We ran HSE06 on a Si dangling bond (backed by three Si, a model of the Pb1 centre) near the interface of SiO2 on Si(001) (model 2) (1.1 Å into the Si from interface 2) (remark: one site in one model) and found that its net spin magnetic moment in charge state +1 is 0.00 Bohr magnetons, its nearest-neighbor distance of the Si atom, to Si, charge state +1 is 2.297 Å and its IAO atomic charge of Si for the defect in charge state +1 is 0.15 e.
When an O vacancy near the interface of amorphous Al2O3 on amorphous In3GaZn2O8 (2.6 Å into the amorphous In3GaZn2O8 from interface 1, at a site bonded to 3 In + 1 Zn) is calculated with HSE06 (remark: one site in one model), the net spin magnetic moment in charge state +1 is 1 Bohr magnetons, the shortest In···In separation across the vacancy, charge state +1 is 3.12 Å and the Hirshfeld spin moment of the In atom carrying the most spin, charge state +1 is 0.44 Bohr magnetons.
We ran HSE06 on an interface-adjacent H interstitial at the coherent Al$_{0.25}$Ga$_{0.75}$N/GaN(0001) heterointerface (5.0 Å into the Al0.25Ga0.75N from interface 1, the Ga face, (0001), of GaN against Al0.25Ga0.75N, bonded to 1 Ga + 1 N at charge +1, bonded to 1 Al + 2 Ga at charge -1) (remark: one site in one model) and found that its net spin magnetic moment in charge state 0 is 1 Bohr magnetons, its IAO atomic charge of H for the defect in charge state 0 is 0.04 e and its Hirshfeld spin moment of the H atom carrying the most spin, charge state 0 is 0.35 Bohr magnetons.
We ran HSE06 on Cl substituting for Se in an isolated 2H-WSe$_{2}$ monolayer biaxially stretched by 4% (remark: a carrier spreads over the cell; such sites, shapes and spins missed their lab check) and found that its total magnetic moment (spin only) in charge state 0 is 1 Bohr magnetons, its nearest-neighbor distance of the Cl atom (to W) in the 0 charge state is 2.50 Å and its Bader charge on Cl (q = 0) is -0.60 e.
We ran HSE06 on Al_Ga + H near the interface of amorphous HfO$_{2}$ on amorphous InGaZnO$_{4}$ (1.0 Å into the a-InGaZnO$_{4}$ from interface 1) (remark: one site in one model) and found that its net spin magnetic moment in charge state +1 is 0.00 Bohr magnetons.
When near-interfacial V_O defect with one F atom added, a-HfO$_{2}$ on a-InGa$_{3}$Zn$_{2}$O$_{8}$ (1.4 Å into the a-InGa$_{3}$Zn$_{2}$O$_{8}$ from interface 1) is calculated with HSE06 (remark: one site in one model), the net spin magnetic moment in charge state +1 is 0.00 Bohr magnetons, the shortest bond distance from the F atom, to a neighbouring Hf, charge state +1 is 1.987 Å and the IAO atomic charge of F for the defect in charge state +1 is -0.50 e.
When an N vacancy near the Si$_{3}$N$_{4}$/GaN interface, polar faces of GaN (GaN (000$\bar{1}$) N-face against Si$_{3}$N$_{4}$, interface 2, 6.0 Å into GaN, site bonded to 4 Ga) is calculated with HSE06 (remark: one site in one model), the net spin magnetic moment in charge state +2 is 1 Bohr magnetons, the shortest Ga···Ga separation across the vacancy, charge state +2 is 3.44 Å and the Hirshfeld spin moment of the Ga atom carrying the most spin, charge state +2 is 0.15 Bohr magnetons.
When an As dangling bond (backed by one As, one Ga and one In) with O in place of the As near the interface of Al2O3 on As-terminated In0.5Ga0.5As(001) (0.9 Å into the In0.5Ga0.5As from interface 1, the upper As-terminated (001) face of In0.5Ga0.5As against Al2O3) is calculated with HSE06 (remark: one site in one model), the net spin magnetic moment in charge state -1 is 1 Bohr magnetons, the shortest bond distance from the O atom, to a neighbouring Ga, charge state -1 is 1.818 Å, the IAO atomic charge of O for the defect in charge state -1 is -0.83 e and the Hirshfeld spin moment of the As atom carrying the most spin, charge state -1 is 0.68 Bohr magnetons.
When O vacancy with added N near the amorphous SiO$_{2}$/amorphous InGaZnO$_{4}$ interface (model 2) (0.5 Å into the a-InGaZnO$_{4}$ from interface 2) is calculated with HSE06 (remark: one site in one model), the net spin magnetic moment in charge state +3 is 2 Bohr magnetons, the shortest bond distance from the N atom, to a neighbouring O, charge state +3 is 1.268 Å, the IAO atomic charge of N for the defect in charge state +3 is -0.15 e and the Hirshfeld spin moment of the N atom carrying the most spin, charge state +3 is 1.30 Bohr magnetons.
When Cu_Zr point defect in suspended monolayer 1T-ZrS$_{2}$ is calculated with HSE06 (remark: such sites, shapes and spins missed their lab check), the total magnetic moment (spin only) in charge state +2 is 1 Bohr magnetons, the nearest-neighbor distance of the Cu atom (to S) in the +2 charge state is 2.20 Å, the Bader charge on Cu (q = +2) is 0.63 e, the total magnetic moment (spin only) in charge state +1 is 0.0 Bohr magnetons, the nearest-neighbor distance of the Cu atom (to S) in the +1 charge state is 2.28 Å and the Bader charge on Cu (q = +1) is 0.42 e.
We ran HSE06 on complex of one oxygen vacancy and 2 fluorine atoms near the m-HfO$_{2}$(001)/a-SiO$_{2}$ interface (0.2 Å from interface 1 in m-HfO$_{2}$) (remark: one site in one model) and found that its net spin magnetic moment in charge state -1 is 1 Bohr magnetons and its Hirshfeld spin moment of the Si atom carrying the most spin, charge state -1 is 0.64 Bohr magnetons.
When isolated K adatom on an unsupported 1T-HfS$_{2}$ monolayer is calculated with HSE06 (remark: such sites, shapes and spins missed their lab check), the total magnetic moment (spin only) in charge state +1 is 0.0 Bohr magnetons, the nearest-neighbor distance of the K atom (to S) in the +1 charge state is 3.20 Å, the height of the K atom above the outermost atomic plane (q = +1) is 2.43 Å and the Bader charge on K (q = +1) is 0.92 e.
We ran HSE06 on an O vacancy with added NH near the interface of amorphous Al2O3 on bixbyite In2O3(001) (located in bixbyite-type In$_{2}$O$_{3}$ at a distance of 0.0 Å from interface 1) (remark: one site in one model) and found that its net spin magnetic moment in charge state +1 is 1 Bohr magnetons and its Hirshfeld spin moment of the N atom carrying the most spin, charge state +1 is 0.67 Bohr magnetons.
When atomic boron (one atom) on a free-standing pristine two-layer sheet of hexagonal SiO$_{2}$ (in the landing configuration) is calculated with RPBE-D3(0) on r²SCAN+rVV10 geometries, the total magnetic moment is 1 Bohr magnetons.
When H_ad on free-standing ML MoSi$_{2}$N$_{4}$ is calculated with HSE06 (remark: a carrier spreads over the cell; such sites, shapes and spins missed their lab check), the total magnetic moment (spin only) in charge state 0 is 1 Bohr magnetons, the nearest-neighbor distance of the H atom (to N) in the 0 charge state is 1.02 Å, the height of the H atom above the outermost atomic plane (q = 0) is 1.08 Å and the Bader charge on H (q = 0) is 0.44 e.
We ran HSE06 on O2 on Se's site in free-standing monolayer 1T-ZrSe2 (remark: the same atoms are lower as another defect; such sites, shapes and spins missed their lab check) and found that its total magnetic moment (spin only) in charge state +2 is 0.0 Bohr magnetons, its total magnetic moment (spin only) in charge state 0 is 0.0 Bohr magnetons and its total magnetic moment (spin only) in charge state -2 is 0.0 Bohr magnetons.